Simulation summary

Task: estimate the r²SCAN result for LaTa2Ge2 (No. 139).
Answer: ΔH_f -0.59 eV/atom